First-principles data

IrSi (Pnma), interstitial I, I takes a site of Si and pushes that atom out, under 1 bar of I2, if no compound forms by PBEsol on rescaled r2SCAN geometries (remark: not checked against measurements; the lowest interstitial has a host atom off its site, which may take a high barrier to reach; the small cell strains the interstitial, raising its energy) → log10 of the iodine solubility (atoms per host atom) at 100 °C -82.0, log10 of the iodine solubility (atoms per host atom) at 400 °C -47.6, log10 of the iodine solubility (atoms per host atom) at 800 °C -31.5
TiAlN2 (I41/amd), interstitial I, I takes a site of N and pushes that atom out, under 1 bar each of HI and H2, if no compound forms by r2SCAN (remark: not checked against measurements; the small cell strains the interstitial, raising its energy) → log10 of the iodine solubility (atoms per host atom) at 100 °C -204.3, log10 of the iodine solubility (atoms per host atom) at 400 °C -115.8, log10 of the iodine solubility (atoms per host atom) at 800 °C -74.6
cubic rhodium aluminide (Pm3̄m), Iᵢ, HI and H₂ partial pressures of 1 bar each, compound formation neglected by RPBE on rescaled r2SCAN geometries (remark: not checked against measurements; the small cell strains the interstitial, raising its energy) → log10 of the iodine solubility (atoms per host atom) at 100 °C -160.7, log10 of the iodine solubility (atoms per host atom) at 400 °C -91.3, log10 of the iodine solubility (atoms per host atom) at 800 °C -59.1